Simulation summary

formula; space group; functional; result
Mg30ZnMnO32; P4/mmm; r²SCAN+U; "in-plane electron effective mass m*_ab 0.37 m_0; effective mass of electrons along the crystallographic c axis 0.38 m_0"
rhombohedral Sn3Rh2S3; R-3, no. 148; r2SCAN; "in-plane electron effective mass m*_ab 1.4 m_0; effective mass of electrons along the crystallographic c axis 1.2 m_0"
tetragonal CdCe2N2Se2; P42/nmc, no. 137; r2SCAN; in-plane electron effective mass m*_ab 13 m_0
NaPrP2S6; P21/c; r2SCAN; "electron effective mass along [010] 2.3 m_0; electron mass 11° off the [10−1] direction 3.2 m_0; electron mass 14° off the [101] direction 6.5 m_0"
triclinic C16H16CuO4; P-1, no. 2; r²SCAN+rVV10; m_e* along a 13 m_0
Mn3GeBr8; R-3m; r²SCAN+U+rVV10; "in-plane electron effective mass m*_ab 1.1 m_0; effective mass of electrons along the crystallographic c axis 19 m_0"
Ag2CO3; P31c; r2SCAN; "in-plane electron effective mass m*_ab 0.63 m_0; effective mass of electrons along the crystallographic c axis 1.6 m_0"
rhombohedral KIn3Cr2O14H6; R-3m, no. 166; r2SCAN; "in-plane electron effective mass m*_ab 8.8 m_0; effective mass of electrons along the crystallographic c axis 5.1 m_0"
C8H16Cl5NbO2; P-1; r²SCAN+rVV10; electron mass 12° off the [1−1−1] direction 43 m_0
Cr4OF11; C2; r²SCAN+U; "m_e* along a 14 m_0; electron effective mass along [010] 24 m_0"
orthorhombic Ca5As4; Cmce, no. 64; r²SCAN+rVV10; "effective mass of electrons along the crystallographic c axis 0.50 m_0; electron effective mass along [010] 0.66 m_0; m_e* along a 11 m_0"
monoclinic PdMnO4; C2/m, no. 12; r²SCAN+U+rVV10; "electron effective mass along [010] 0.83 m_0; electron mass 15° off the ab-plane normal 0.87 m_0; electron mass 15° off the a-axis 2.2 m_0"
monoclinic TlRbS3; P21, no. 4; r²SCAN+rVV10; "electron effective mass along [010] 0.66 m_0; electron mass 5° off the ab-plane normal 0.74 m_0; electron mass 5° off the a-axis 3.5 m_0"
orthorhombic InFeO3; Pnma, no. 62; r²SCAN+U; "effective mass of electrons along the crystallographic c axis 0.30 m_0; electron effective mass along [010] 0.32 m_0; m_e* along a 0.33 m_0"
tetragonal Sr2SeS; P4/nmm, no. 129; r²SCAN+rVV10; "in-plane electron effective mass m*_ab 0.40 m_0; effective mass of electrons along the crystallographic c axis 0.43 m_0"
rhombohedral BiRbSeS; R3m, no. 160; r²SCAN+rVV10; "in-plane electron effective mass m*_ab 0.17 m_0; effective mass of electrons along the crystallographic c axis 1.7 m_0"